r2SCAN+rVV10 predicts that a Cl atom (in Cl3Zr; bonded to Zr, and to Hf of the surface; one of 2 alike) of the adsorbed product of the step ZrCl4 → ZrCl3* + Cl* on clean m-HfO2(-111) (at a coverage of 0.76/nm²) (remark: the product may have lower forms) has a d(Cl–Zr) of 2.46 Å, a d(Cl–Hf_surf) of 2.97 Å and a perpendicular height above the outermost heavy atom of the adsorbate-free substrate of 1.4 Å.

LAK ΔSCF on r2SCAN geometries predicts that an O atom (of a hydroxyl; neighbours Zn at 1.99 Å (which has 4 O), Zn at 2.14 Å (5 O), In at 2.26 Å (5 O); H at 0.989 Å; 0.99 Å from the defect) at interstitial H (charge -1; as a hydroxyl; nearest metals Zn at 2.5 Å, Zn at 2.6 Å, Zn at 2.6 Å, Zn at 2.6 Å and In at 2.7 Å) in amorphous In-Ga-Zn-O (In:Ga:Zn = 1:1:2) (remark: a learned potential made the glass; it may ionize in a larger cell; metals trap two of the electrons, and in HSE06 such forms are almost never as stable as charge +1; includes a lasting rearrangement of the glass; without the cell's charged background, about 0.2 eV higher per unit of positive charge) has a ΔBE(O 1s) relative to the O mean in the defect-free film of 0.65 eV.

r2SCAN ΔSCF predicts that the Mg-Mg pair (Mg_B–Mg_B) in h-boron nitride (at the measured lattice, charge -2, atom: Mg with 4 N at 1.92 to 2.15 Å, part of the defect) (remark: such values missed their lab check, which had only other elements; the frozen core may make Mg's shifts 10 to 20% too large) has a Mg 2p BE shift referenced to the magnesium-on-boron defect with charge -1 of 0.23 eV, a Mg 2p initial-state CLS vs. Mg_B (q = -1) of 0.30 eV and a Mg 2p XPS shift due to final-state effects (referenced to magnesium substituting for boron in the -1 charge state) of -0.07 eV.

harmonic transition-state theory on rev-vdW-DF2 gives the AlH3Cl* → AlH3* + Cl* step on a θ-CuAl2(101) slab with mixed Al/Cu termination (remark: this method missed its lab check on barriers) a decadic logarithm of the forward rate coefficient in s⁻¹ at 200 °C of 11.1, a decadic logarithm of the forward rate coefficient in s⁻¹ at 300 °C of 11.3, a decadic logarithm of the forward rate coefficient in s⁻¹ at 400 °C of 11.5 and a 300 °C reverse rate constant per site at unit coverages, log10(k/s⁻¹) of 9.6.

optB86b-vdW on r2SCAN geometries predicts that Ge replacing Si (Ge_Si) in cubic NiSi2 (nickel disilicide) (Fm-3m) (rich limits from the elemental reference phases or the onset of spontaneous vacancy formation, neglecting secondary compound phases) (remark: not checked against measurements) has a dissolution energy of Ge from bulk Ge (Ni-rich) of -0.09 eV and a dissolution energy of Ge from bulk Ge (Si-rich) of 0.40 eV.

HSE06 on r2SCAN geometries gives a Ga atom (bonded to 4 O; 3.53 Å from the defect) at an O vacancy (charge 0; the missing O was bonded to 3 In and 1 Ga; nearest metals In at 1.7 Å, In at 2.3 Å, Ga at 2.5 Å, Ga at 2.8 Å and In at 2.8 Å) in amorphous In-Ga-Zn-O (In:Ga:Zn = 2:3:1) (remark: such values missed their lab check; a learned potential made the glass) a quadrupole interaction constant C_Q of the ⁷¹Ga nucleus of 16.6 MHz.

RPBE//rev-vdW-DF2 gives the reaction Si3H8* → SiH3SiH2* + SiH3* on Ru/Si-terminated CsCl-type RuSi(110) precovered with 7.2 Cl per nm² (A = 0.97 nm²) (remark: the surface itself rearranges; an adsorbate has partly split; the layer rearranges into a higher form than its reference, and a lower one may exist; only an estimate, as no saddle converged) an Ea of the reverse step, with the products adsorbed apart as the reference of 0.47 eV.

r2SCAN on r2SCAN+rVV10 geometries predicts that a Zn atom (in HOZn; bonded to O, and to 3 O of the surface) of the adsorbed product of the step O-ZnEt* + H2O → O-Zn(OH)* + C2H6 (earlier: ZnEt2 binds at O-H and loses Et as C2H6) on (010) β-Ga2O3 hydroxylated to 5.8 bridging and 5.8 terminal OH/nm² (at a coverage of 0.73/nm²) (remark: the product may have lower forms) has a Zn Bader charge (ground state) of 1.36 e, a Zn Bader charge (core-hole state, incl. hole charge) of 1.97 e and a Bader electron gain ΔN of the adsorbate in response to core ionization (overestimates the transferred charge) of 0.35.

PBEsol on HSE06 geometries gives S on N's site next to a vacancy of Al in wurtzite AlN (P63mc) (charge 0, spin 1, about Cs symmetry, nucleus: S with 3 Al at 2.25 Å, part of the defect, 2.98 Å from the atom with the most spin) a CQ(³³S) of 4.25 MHz and a net unpaired spin inside the atomic Voronoi polyhedron of 0.102 electrons.

GGA-PBEsol predicts that Ti substituting for Al at the Σ5 (210)[001] symmetric tilt grain boundary in CsCl-type NiAl (one solute atom per 0.73 nm²) (remark: not checked against measurements) has a lowest segregation energy, referenced to a substitutional site in bulk NiAl (negative values favour segregation) of -0.56 eV.

rev-vdW-DF2 predicts that HI on Si-terminated tetragonal WSi2(112) with 6.4 preadsorbed I atoms per nm² (A = 1.24 nm²) (remark: the surface itself rearranges) has an I-H bond length of the adsorbed species of 1.65 Å.

RPBE gives the O-vacancy pair (O_i–V_Al) in tetragonal Al4Ca (I4/mmm) (vacancy on Al Wyckoff site 4d) (remark: not checked against measurements) a formation energy above that of the most favorable O site, at the Al-rich extreme where the formation energy of a native defect falls to zero of 0.35 eV, a formation energy above that of the most favorable O site, at the Ca-rich extreme where the formation energy of a native defect falls to zero of 0.00 eV and a formation energy above that of the most favorable O site, for chemical potentials at the middle of their allowed range of 0.03 eV.

r2SCAN+rVV10 on rev-vdW-DF2 geometries predicts that an ordered monolayer of the sulfonic acid C12H26O3S (R-SO3H → RSO3* + H*, R = dodecyl, H* on a surface anion) on bare rutile TiO2(110) (2.61 molecules per nm², 1 per cell) (remark: this kind of calculation missed its lab check; sensitive to the slab's thickness; such changes were mostly too negative) has a vacuum level shift ΔE_vac on coating, excluding band bending of -0.68 eV.

PBE0-D3(BJ)//ωB97X-D3(BJ) predicts that the gas-phase dissociation LaCp2(SH) → LaCp(SH) + Cp (remark: not checked against measurements) has a ΔE_diss(0 K) of 4.32 eV.

r²SCAN gives a Ge dangling bond (Ge_3≡Ge•) with added O near the GeO2/Ge(001) interface (at a depth of 1.4 Å in the Ge from interface 2) (remark: one site in one model; shallow levels aren't counted; a lower structure may be missing; the passivant also bonds to other atoms) a stable defect charge state q from VBM to CBM of Ge of -1 e.

harmonic transition-state theory on RPBE//rev-vdW-DF2 gives the reaction Al(CH3CH(CH2)CH3)F* → Al(CH3CH(CH2)CH3)* + F* on Al/Ru-terminated RuAl(110) a decadic logarithm of the forward rate coefficient in s⁻¹ at 200 °C of 9.7, a decadic logarithm of the forward rate coefficient in s⁻¹ at 300 °C of 10.5, a decadic logarithm of the forward rate coefficient in s⁻¹ at 400 °C of 11.1 and a 300 °C reverse rate constant per site at unit coverages, log10(k/s⁻¹) of 13.1.

HSE06 predicts that a complex of vanadium replacing Si and the H interstitial in 4H-carborundum (4H polytype, charge +1, spin 1/2, on the quasi-cubic site of Si, about C1 symmetry, nucleus: Si with 4 C at 1.85 to 1.95 Å and 1 V at 2.62 Å, 2.62 Å from the atom with the most spin) (remark: the isotropic part lacks core polarization) has a ²⁹Si A-tensor principal component of least magnitude of -31.5 MHz, a middle principal silicon-29 HFC value by magnitude of -32.3 MHz and a largest-magnitude principal component of A(²⁹Si) of -35.3 MHz.

G0W0@ωB97X-D3(BJ)//ωB97X-D3(BJ) gives gaseous SiHFI2 (name: fluorodiiodosilane) an IE of occupied level 7, numbered from the top with degenerate levels merged of 16.4 eV, an IE of occupied level 8, numbered from the top with degenerate levels merged of 16.6 eV and an IE of occupied level 9, numbered from the top with degenerate levels merged of 18.9 eV.

RPBE//rev-vdW-DF2 gives Hf(NH)F(ads) → Hf(NH)(ads) + F(ads) on HfN(100) with mixed Hf/N termination (remark: this method puts whole depositions too far uphill) a reaction energy with each species adsorbed separately of 0.67 eV.

r²SCAN predicts that a Ga atom (neighbours O at 1.86, 1.89 and 1.92 Å; H at 1.56 Å; nearest metal In at 3.12 Å; 1.56 Å from the defect) at an O vacancy holding one H (charge +1; as H on metal; the missing O was bonded to 1 In and 2 Ga; nearest metals Ga at 1.8 Å, In at 2.3 Å, Ga at 3.0 Å, Ga at 3.6 Å and Ga at 3.7 Å) in amorphous In-Ga oxide (In:Ga = 1:5) (remark: such values missed their lab check; a learned potential made the glass; includes a lasting rearrangement of the glass) has a quadrupole interaction constant C_Q of the ⁷¹Ga nucleus of -25.5 MHz and a quadrupolar asymmetry of 0.78.

r²SCAN predicts that an O atom (bonded to 3 In and 1 Zn at 2.14 to 2.25 Å) in amorphous InZnO_x (In/Zn = 5/1) (pristine, quenched model 6) (remark: such values missed their lab check; a learned potential made the glass) has a ¹⁷O quadrupolar coupling constant C_Q of 2.24 MHz and a quadrupolar asymmetry of 0.76.

r2SCAN+rVV10 predicts that a loss peak (mostly the symmetric C-H stretch of CH2 bonded to C and three Ru) in the infrared difference spectrum (after less before, reacting groups only, field normal to the surface, 20 cm-1 line width) of the step ZnEt* → Zn* + Et* (earlier: ZnEt2 dissociates at its bond to Et) on clean (0001) surface of ruthenium (simulation cell of 1.0 nm²) (remark: such values missed their lab check in r2SCAN+rVV10; the product may have lower forms) has a wave number (harmonic) of 2369 cm^-1.

LC-ωPBE-D3(BJ)/SMD//B3LYP-D4 predicts that the aqueous reaction Hf(OSiH3)2(OH)-OSiH3 + HF (Hf–O cleavage, Hf silicate cluster model) (3 additional explicit waters, etchant concentration 1 mol/L, via initial coordination of the entering group to the metal) (remark: this method missed its lab check; the metal has fewer neighbors than in many solids, so may react far more easily than its film; the metal may hold too few waters; ωB97M-V's barriers on metals are below measured ones; forms with a further bridge, which can be much lower, were left out) has a free energy of activation ΔG_act (25 °C, max. rise from reactants or any prior minimum) of 62.0 kJ mol⁻¹ and a log10 k (Eyring, per bond, k in s⁻¹, 25 °C, 1 M etchant) of 1.9.

RPBE//rev-vdW-DF2 gives SiI2 adsorbed on Si-terminated Mo3Si(110) precovered with 14.8 N per nm² (A = 1.35 nm²) (remark: the same calculation in rev-vdW-DF2 missed its lab check on clean surfaces; the surface itself rearranges; the layer rearranges into a lower form than its reference; an adsorbed state may be short-lived; the layer has a lower arrangement that the search missed; may include a further rebuilding of the surface) a change in E_ads with respect to the pristine surface (positive = less strongly bound) of 2.38 eV.